At the LDA level, wurtzite GaN with Er on 16.7% of the cation sites (stress-free, one quasi-random Ga40Er8N48 cell, lowest unconstrained path found for polarization reversal in 48 formula units) (remark: not checked against measurements) shows a switching barrier of 95.8 meV per formula unit. At the LAK on r2SCAN geometries level, an O atom (bonded to 3 In and 1 Ga; 2.35 Å from the defect) at an O vacancy (charge 0; the missing O was bonded to 2 In and 1 Ga; nearest metals In at 1.7 Å, In at 1.8 Å, Ga at 2.2 Å, In at 3.6 Å and Zn at 3.8 Å) in In-Ga-Zn oxide (amorphous, 10:1:1 metal atomic ratio) (remark: such values missed their lab check; a learned potential made the glass; it may ionize in a larger cell) shows a quadrupole coupling C_Q of ¹⁷O of 2.62 MHz. According to r²SCAN, interstitial H (charge 0; as H on metal; nearest metals Zn at 1.7 Å, Zn at 1.7 Å, Zn at 3.3 Å, Ga at 3.4 Å and In at 3.5 Å) in In-Ga-Zn oxide (amorphous, 1:1:4 metal atomic ratio) (remark: not checked against measurements; a learned potential made the glass; the structure isn't a minimum in HSE06; this form is never the stable one in HSE06) has a standard deviation of the whole ESR pattern from In, Ga and H hyperfine splittings of 11.2 mT, a standard deviation of the whole ESR pattern from In, Ga and H hyperfine splittings (without the nucleus that adds most) of 8.1 mT and a participation ratio of the spin (as a share of a cell of about 160 atoms) of 0.083. At the HSE06 level, O-vacancy defect near the interface of an amorphous Al2O3 film on amorphous InGa3Zn2O8 (distance to interface 1 = 1.2 Å, in a-Al2O3, neighbors 2 × Al, 1 × Ga, EF − E_VBM(a-InGa3Zn2O8) = 0, μ from the O2 molecule) (remark: one site in one model; a nearby site is lower; a lower state of another sort isn't counted; includes a wider rearrangement of the stack; not converged with the cell's size; a lower structure may be missing; not checked against measurements) shows a formation energy (charge +2) of -1.03 eV.